At the TASK on r2SCAN+rVV10 geometries level, a short-circuited metal-insulator-metal stack (metal: Pt(111), insulator: wurtzite Al$_{0.67}$Sc$_{0.33}$N(0001)) (8 cation planes thick, ordered alloy with zigzag chains of the rarer cation, fcc Pt strained to fit the film, abrupt single-domain model, with Mo in place of the metal of the electrode's first plane at its top interface, at the bottom electrode) (remark: the same calculation in r2SCAN+rVV10 missed its lab check; an electrode reconstructed; includes any change in the interface's bonding) shows a change in electron Schottky barrier height on polarization reversal (P away from minus toward the electrode) of -0.48 eV.

At the G0W0@ωB97X-D3(BJ)//ωB97X-D3(BJ) level, gaseous SiF(NH2)2 (name: diamidofluorosilicon) (remark: not checked against measurements) shows an ionization energy of occupied level 7, counted from the highest, degenerate levels grouped of 15.5 eV, an ionization energy of occupied level 8, counted from the highest, degenerate levels grouped of 16.0 eV, an ionization energy of occupied level 9, counted from the highest, degenerate levels grouped of 17.2 eV, an ionization energy of occupied level 10, counted from the highest, degenerate levels grouped of 17.4 eV, an ionization energy of occupied level 11, counted from the highest, degenerate levels grouped of 18.4 eV and an ionization energy of occupied level 12, counted from the highest, degenerate levels grouped of 26.8 eV.